DFT results

With PBEsol ΔSCF on HSE06 geometries, we obtain for a Ga atom (bonded to 5 O at 1.84 to 2.11 Å; 3.0 Å from the defect's centre; at the interface) at an O vacancy with added N (charge +3; spin moment 2 μB; 1.1 Å into the amorphous In3GaZn2O8 from the interface) in a stack of amorphous Al2O3 on amorphous In3GaZn2O8 (remark: atoms' shifts narrowly missed their lab check; one small model of the interface; includes a wider rearrangement of the stack; atoms move off their sites) an initial-state part of the Ga 2p shift (relative to the same atom without the defect) of 0.66 eV and a final-state (screening) part of the Ga 2p shift (relative to the same atom without the defect) of 0.03 eV.
Calculations on a Ga atom (bonded to 4 O at 1.82 to 1.90 Å; 3.2 Å from the defect's centre; 3.5 Å into the amorphous InGaZn4O7 from the interface) at an O vacancy with added N (charge +2; spin moment 1 μB; 0.6 Å into the amorphous InGaZn4O7 from the interface) in a stack of bilayer of a-Al2O3 on top of a-InGaZn4O7 with PBEsol ΔSCF on HSE06 geometries (remark: atoms' shifts narrowly missed their lab check; one small model of the interface; includes a wider rearrangement of the stack) yield an initial-state part of the Ga 2p shift (relative to the same atom without the defect) of 0.19 eV and a final-state (screening) part of the Ga 2p shift (relative to the same atom without the defect) of -0.08 eV.